{"compound": "bare Pnma-NiSi(010) (shortest cell edge along b)", "system": "Br atom (in Br3Si; bonded to Si; one of 2 alike) of reacted SiBr4 (split into Br3Si (on Ni and Si) and Br (on Si)), 0.89 nm⁻² coverage", "method": "r²SCAN ΔSCF on r²SCAN+rVV10 geometries", "remark": "its lab check passed, but had no case like this; the thin slab distorts; the surface is metastable, as it has a lower form; other products may be lower", "core-level Br 3d5/2 binding energy (from the Fermi level, calibrated to one measured line) [eV]": 69.71}
{"compound": "low-cristobalite SiO2 (101) facet terminated by single silanols at 4.9/nm²", "system": "Br atom (bonded to Hf; accepting an H bond from O; one of 4 alike) of intact adsorbed HfBr4, 0.61 nm⁻² coverage", "method": "PBEsol ΔSCF on r²SCAN+rVV10 geometries", "remark": "its lab check passed, but had no case like this", "core-level Br 3d5/2 binding energy (from the vacuum level of the adsorbate-free surface, calibrated to one measured line) [eV]": 74.54}
{"compound": "hydroxylated (-111) surface of monoclinic HfO2 with 2.3 terminal and 2.3 bridging OH groups per nm²", "system": "Br atom (bonded to Hf of the surface; accepting an H bond from O) of reacted HfBr4 (split into Br3Hf (on Hf and O) and Br (on Hf)), 0.76 nm⁻² coverage", "method": "r²SCAN ΔSCF on r²SCAN+rVV10 geometries", "remark": "its lab check passed, but had no case like this; other products may be lower", "core-level Br 3d5/2 binding energy (from the vacuum level of the adsorbate-free surface, calibrated to one measured line) [eV]": 73.04}
{"compound": "clean Cu(111)", "system": "Br atom (bonded to Zr, and to Cu of the surface; one of 2 alike) of intact adsorbed ZrBr4, 1.14 nm⁻² coverage", "method": "RPBE ΔSCF on r²SCAN+rVV10 geometries", "remark": "its lab check passed, but had no case like this", "core-level Br 3d5/2 binding energy (from the Fermi level, calibrated to one measured line) [eV]": 68.99}
{"compound": "clean Ir(111)", "system": "Br atom (bonded to 2 Ir of the surface; one of 2 alike) of reacted SiBr4 (split into Br2Si (on Ir) and 2 × Br (on Ir)), 0.98 nm⁻² coverage", "method": "RPBE ΔSCF on r²SCAN+rVV10 geometries", "remark": "its lab check passed, but had no case like this; other products may be lower", "core-level Br 3d5/2 binding energy (from the Fermi level, calibrated to one measured line) [eV]": 68.69}
{"compound": "Ru(0001) slab with H adatoms in threefold fcc sites at full monolayer coverage", "system": "Br atom (bonded to 3 Ru of the surface) of reacted Br2 (split into 2 × Br (on Ru)), 0.99 nm⁻² coverage", "method": "RPBE ΔSCF on r²SCAN+rVV10 geometries", "remark": "other products may be lower", "core-level Br 3d5/2 binding energy (from the Fermi level, calibrated to one measured line) [eV]": 69.10}
{"compound": "NH2- and NH-covered beta-phase Si3N4(0001) (6.0 and 6.0 per nm², respectively)", "system": "Br atom (in Br3Hf; bonded to Hf; accepting an H bond from N; one of 3 alike) of the adsorbed product of the step N-H* + HfBr4 → N-HfBr3* + HBr, 0.67 nm⁻² coverage", "method": "PBEsol ΔSCF on r²SCAN+rVV10 geometries", "remark": "its lab check passed, but had no case like this; the product may have lower forms", "core-level Br 3d5/2 binding energy (from the vacuum level of the adsorbate-free surface, calibrated to one measured line) [eV]": 72.12}
{"compound": "hydroxylated α-Al2O3(0001), with 15.3 bridging OH per nm²", "system": "Br atom (bonded to Al; accepting an H bond from O; one of 3 alike) of intact adsorbed AlBr3, coverage 0.73 per nm²", "method": "PBEsol ΔSCF on r²SCAN+rVV10 geometries", "remark": "its lab check passed, but had no case like this", "core-level Br 3d5/2 binding energy (from the vacuum level of the adsorbate-free surface, calibrated to one measured line) [eV]": 72.33}